* (101) face of α-cristobalite (SiO2) bearing 4.9 NH2 groups per square nanometer, bis(cyclopentadienyl)ruthenium adsorbed, simulation cell cross-section 1.63 nm²: r2SCAN+rVV10 (remark: the slab has a lower form; the surface is metastable, as it has a lower form) adsorption-induced dipole moment per cell, positive if its positive end points away from the surface -0.05 e Å, ZPVE contribution to the adsorption energy 0.04 eV, adsorption entropy ΔS_ads at 250 °C and 1 bar, harmonic approximation -162 J/(mol K)
* amorphous HfO2 with 6.7 OH per 100 Å² of surface, H2O adsorbed on a full inhibitor layer of 1-octanethiol (bound by OctSH + OH* → C8H17S* + H2O; 4.2 per nm²), simulation cell cross-section 1.19 nm²: r2SCAN+rVV10 (remark: one patch of a glass that a learned potential made) adsorption-induced dipole moment per cell, positive if its positive end points away from the surface 0.01 e Å, ZPVE contribution to the adsorption energy 0.11 eV, adsorption entropy ΔS_ads at 250 °C and 1 bar, harmonic approximation -156 J/(mol K)
* pristine TiN(100), bis(ethylcyclopentadienyl)manganese adsorbed, simulation cell cross-section 1.16 nm²: r2SCAN+rVV10 (remark: crowded by its periodic images; the adsorbed molecule has a nearly broken bond) adsorption-induced dipole moment per cell, positive if its positive end points away from the surface -0.22 e Å, adsorption-induced work function change 0.32 eV, ZPVE contribution to the adsorption energy 0.00 eV, adsorption entropy ΔS_ads at 250 °C and 1 bar, harmonic approximation -234 J/(mol K)